DFT results

Calculations on the dissociation of H2NCH2CH2NH2 into NH2CH2CH2NH and H in the gas phase (parent molecule: ethylenediamine) with B2GP-PLYP-D3(BJ)//ωB97X-D3(BJ) (remark: not checked against measurements) yield a bond dissociation energy at 0 K of 4.12 eV.

With transition-state theory on ωB97M-V//r²SCAN+rVV10, we obtain for the reaction O-H* + MoO2Cl2 → O-MoO2Cl* + HCl at a full inhibitor layer of butanethiol (bound by BuSH + OH* → C4H9S* + H2O; 2.7 per nm²), less one molecule per cell, on a-TiO2 slab with 4.1 surface OH per nm² (1.46 nm² cell, gas at 10 Pa) (remark: not checked against measurements; one patch of a glass that a learned potential made; with estimated vibrations) a log10 of the net rate per site in s⁻¹, ignoring competing reactions (250 °C) of 0.6, a log10 of the net rate per site in s⁻¹, ignoring competing reactions (400 °C) of 1.0 and a log10 of the net rate per site in s⁻¹, ignoring competing reactions (550 °C) of 0.7.

Calculations on the etch step *AuF2 + *F → AuF3(g) (the Au is an adatom, and takes F from the terrace) on (111) surface of gold carrying 3.4 F per nm² on the terrace (1.16 nm² cell) with RPBE//r²SCAN+rVV10 (remark: not checked against measurements) yield a reaction energy (to the separated products) of 1.69 eV, a reaction energy (to the adsorbed products, before desorption) of 0.39 eV and a desorption energy of the gaseous product of 1.30 eV.

With r²SCAN+rVV10//rev-vdW-DF2, we obtain for the reaction MoF6* + Si* → MoF5* + SiF* on Si-terminated tetragonal MoSi2(112) precovered with 16.9 Si per nm² (1.24 nm² cell) (remark: the same calculation in rev-vdW-DF2 missed its lab check on clean surfaces' barriers; the layer rearranges into a lower form than its reference; the surface itself rearranges; the layer has a lower arrangement that the search missed; the path may rise further; only an estimate, as no saddle converged) an activation barrier from the separately adsorbed reactants of 1.52 eV.

With transition-state theory on rev-vdW-DF2//r²SCAN+rVV10, we obtain for the reaction O-H* + SiH2I2 → O-SiH2I* + HI (first ligand exchange) on hydroxylated α-cristobalite SiO2(101) with 4.9 single silanols per nm² (1.63 nm² cell) (remark: r2SCAN+rVV10 missed its lab check on barriers) a log10 of the rate of crossing the barrier in s⁻¹ (from the gas at 1 Torr, per free site, 100 °C) of -4.5, a log10 of the rate of crossing the barrier in s⁻¹ (from the gas at 1 Torr, per free site, 200 °C) of -3.6, a log10 of the rate of crossing the barrier in s⁻¹ (from the gas at 1 Torr, per free site, 300 °C) of -3.0, a log10 of the rate of crossing the barrier in s⁻¹ (from the gas at 1 Torr, per free site, 400 °C) of -2.6, a log10 of the rate constant of crossing the barrier in s⁻¹ (from the adsorbed state, 100 °C) of 2.6 and a log10 of the rate constant of crossing the barrier in s⁻¹ (from the adsorbed state, 200 °C) of 4.5.

Calculations on a shorted capacitor of wurtzite ZnO (0001) between Au(111) electrodes (8 cation planes thick, fcc Au strained to fit the film, abrupt single-domain model, at the interface that the polarization points away from) with r²SCAN+rVV10 (remark: not checked against measurements; an electrode reconstructed) yield an areal density of contacts from the film's O to the electrode's Au of 11.1 per nm², a shortest length of contacts from the film's O to the electrode's Au of 2.35 Å, a mean length of contacts from the film's O to the electrode's Au of 2.38 Å, an areal density of contacts from the film's Zn to the electrode's Au of 3.7 per nm², a shortest length of contacts from the film's Zn to the electrode's Au of 2.89 Å and a mean length of contacts from the film's Zn to the electrode's Au of 2.89 Å.

With HSE06 on r²SCAN+rVV10 geometries, we obtain for monoclinic (P21/c) ZrO2 with Sm on 6.25% of the cation sites and compensating vacancies on 1.56% of the O sites (stress-free, one quasi-random Zr30Sm2O63 cell) (remark: not checked against measurements; 4f levels left out) a calculated band gap (counting any defect levels) of 5.23 eV.

With DFT (r2SCAN), we obtain for an O atom (bonded to 2 In and 2 Zn at 1.97 to 2.24 Å) in InGaZnO4 in the amorphous state (defect-free, quenched sample 1) (remark: such values missed their lab check; a learned potential made the glass) a quadrupole coupling C_Q of ¹⁷O of -3.35 MHz and a field-gradient asymmetry η of 0.63.

With r²SCAN-D4//ωB97X-D3(BJ), we obtain for the electron-attachment-induced cleavage of vapor-phase CF3CH2CH3 into neutral CF3CH2CH2 and the atomic hydrogen anion (parent molecule: 1,1,1-trifluoropropane) (remark: not checked against measurements) a thermochemical threshold energy at 0 K of 3.45 eV.

Calculations on the reaction [C6H5S]* + HfCp(NMe2)3 → NMe2* + [C6H5S]Hf(C5H5)(NMe2)2 (HfCp(NMe2)3 = (cyclopentadienyl)tris(dimethylamido)hafnium) at a full inhibitor layer of benzenethiol (bound by PhSH + OH* → C6H5S* + H2O; 4.2 per nm²), less one molecule per cell, on a-HfO2 slab with 6.7 surface OH per nm² (1.19 nm² cell, gas at 10 Pa) with transition-state theory on ωB97M-V//r²SCAN+rVV10 (remark: not checked against measurements; from a constrained structure, not a true saddle; one patch of a glass that a learned potential made; with estimated vibrations) yield a log10 of the rate constant of the reaction from the adsorbed state in s⁻¹ (250 °C) of -6.4.

With r²SCAN on r²SCAN+rVV10 geometries, we obtain for a free-standing (001) film of 6 cation layers cut from polar orthorhombic (Pca21) HfO2 (polar axis c, 1×2 cell, with 2 × (OH⁻ added on the positive face and H⁺ added on the negative face), doped with 1 Ca for Hf and 1 O vacancy per 52 Å² cell, dopants in the outermost cation layer at the polarization's negative face) (remark: not checked against measurements; sensitive to the arrangement of H) a change on doping in the vacuum-level step (polarization's positive face minus polarization's negative face) of 0.04 eV.

Calculations on the breaking of the Ge-O bond in a cluster model of GeO2, Ge(OH)3-OGe(OH)3, on reaction with NH3 in the aqueous phase (3 further explicit waters, etchant at 1 mol/L, an alternative to the lowest path found, associative path) with ωB97M-V/SMD//B3LYP-D4 (remark: this method missed its lab check) yield a Gibbs energy barrier at 25 °C (largest rise from the reactants or any minimum reached first) of 68.5 kJ/mol.

Calculations on the aqueous cleavage of the Si-N bond of Si(NH2)3-NH2 (a cluster model of silicon nitride) by water (helped by acetic acid) (3 further explicit waters, etchant at 1 mol/L, associative path) with ωB97M-V/C-PCM//B3LYP-D4 (remark: this method missed its lab check; ωB97M-V's Si-N barriers are far below those from measured etch rates) yield a Gibbs energy barrier at 25 °C (largest rise from the reactants or any minimum reached first) of 36.6 kJ/mol and a log10 of the Eyring rate per bond in s⁻¹ (25 °C, 1 mol/L of etchant) of 6.4.

With PBE0-D3(BJ)//ωB97X-D3(BJ), we obtain for an intermediate in the gas-phase ligand-exchange reaction TaCl5 + BH3 → TaHCl4 + BH2Cl (singlet, with both the old and the new bonds) (remark: not checked against measurements) an enthalpy at 298 K relative to the separated reactants of -84.3 kJ/mol.

With RPBE on rescaled r²SCAN geometries, we obtain for an unsupported (112) film with a thickness of 1.12 nm, made of TaAs (space group I4_1md) (10 atomic layers, unlike faces with the top one Ta-terminated, 300 K, current along [11-1]) (remark: not checked against measurements; functionals differ widely on its moments) a ballistic conductance per width (Fermi level shifted by -0.2 eV) of 1.38 G₀/nm, a ballistic conductance per width (Fermi level shifted by -0.1 eV) of 2.11 G₀/nm, a ballistic conductance per width (Fermi level shifted by +0.1 eV) of 2.61 G₀/nm and a ballistic conductance per width (Fermi level shifted by +0.2 eV) of 2.87 G₀/nm.

Calculations on the reaction Mo(CO)6 → Mo(CO)5* + CO* at a full inhibitor layer of acetylacetone (enol) (bound by Hacac → C5H7O2* + ½ H2; 3.3 per nm²) on clean Mo(110) (1.54 nm² cell, gas at 10 Pa) with transition-state theory on rev-vdW-DF2//r²SCAN+rVV10 (remark: not checked against measurements; a by-product's leaving isn't counted; from a constrained structure, not a true saddle; the product can fall back, so it assumes a further step that takes 1 s; with estimated vibrations) yield a log10 of the net rate per site in s⁻¹, ignoring competing reactions (150 °C) of -23.0, a log10 of the net rate per site in s⁻¹, ignoring competing reactions (250 °C) of -21.5 and a log10 of the net rate per site in s⁻¹, ignoring competing reactions (350 °C) of -20.5.

Calculations on an O atom (bonded to 2 Ga and 2 Zn at 1.86 to 2.08 Å) in amorphous In-Ga-Zn oxide (In:Ga:Zn = 3:1:2) (defect-free, quenched sample 2) with DFT (r2SCAN) (remark: such values missed their lab check; a learned potential made the glass) yield a quadrupole coupling C_Q of ¹⁷O of -3.34 MHz and a field-gradient asymmetry η of 0.54.

With DFT (PBEsol), we obtain for a 6-atom Zn cluster on bare Ti-terminated TiN(111) (lowest heaped or upright form) (remark: the slab's magnetism may be an artefact) a shortest Zn-Zn distance within the cluster of 2.47 Å, a shortest distance to a surface Ti atom of 2.54 Å, a net Bader charge on the cluster of -2.26 e, a net Hirshfeld spin moment on the cluster of 0.0 μB and an adhesion energy against the free cluster frozen in this shape (positive if bound) of 10.13 eV.

Calculations on Ag in place of one Si atom in the top plane of the Si-terminated MnP-type RhSi(011) surface (axes b < a < c) with RPBE on rescaled rev-vdW-DF2 geometries (remark: the same calculation in rev-vdW-DF2 missed its lab check on pure metals) yield a substitution energy (Ag taken from solid Ag, Si returned to solid Si) of 1.55 eV and a segregation energy (from the like site 4.2 Å deep, negative if this site is favored) of -1.88 eV.

Calculations on Ru-site Re at the (111) ISF in Ru (space group Fm-3m) with PBEsol on rescaled r²SCAN geometries (VASP) (remark: not checked against measurements) yield a segregation energy (on the site nearest the fault plane, negative if bound) of -0.037 eV.

With PBEsol ΔSCF on r²SCAN+rVV10 geometries, we obtain for a C atom (bonded to H, N and C; one of 2 alike) of intact adsorbed pyridine on bare Ge(100) p(2×2) surface with tilted dimers (coverage 0.78 per nm²) (remark: not checked against measurements; less sure, as electrons probably drifted into a level that the hole pulls down) a core-level C 1s binding-energy shift (relative to C bonded to H, N and C in gaseous pyridine) of -0.89 eV.

With r²SCAN+rVV10, we obtain for the etch step HCl(g) → Cl (on 1 Al) + H (on 1 O) (HCl splitting its H-Cl bond, starting over Al and O) on amorphous Al2O3 with an areal fluorine density of 7.2 atoms/nm² (1.11 nm² cell) (remark: one patch of a glass that a learned potential made; the surface is metastable, as it has a lower form; charges from the smooth valence density) a Bader charge of the reacting O atom at the transition state of -1.57 e, a Bader charge of the reacting Al atom at the transition state of 2.52 e, a Bader charge of the reacting Cl atom at the transition state of -0.55 e and a Bader charge of the reacting H atom at the transition state of 0.48 e.

Calculations on Ni on Si's site in TiSi2 (space group Cmcm) (the 4c Si site whose nearest neighbor is Si at 2.51 Å) with DFT (r2SCAN) (remark: not checked against measurements) yield a formation energy relative to that of Ni's most stable site (extreme Ti-rich limit, where a native defect costs no energy) of 0.00 eV, a formation energy relative to that of Ni's most stable site (extreme Si-rich limit, where a native defect costs no energy) of 0.39 eV and a formation energy relative to that of Ni's most stable site (chemical potentials midway between their two extremes) of 0.00 eV.

With DFT-LDA, we obtain for a stack of α-In2Se3 (fourfold side down), α-In2Se3 (fourfold side up) and α-In2Se3 (fourfold side down) (bottom to top) in AbBcA BaCcB CaAbC stacking (sites lettered from the bottom, anions in capitals) (remark: not checked against measurements) a lattice constant (fixed at the lone layer's) of 3.982 Å, an electrostatic potential step (vacuum above minus below) of -1242.0 mV and an out-of-plane 2D polarization (positive upward) of -10.997 pC/m.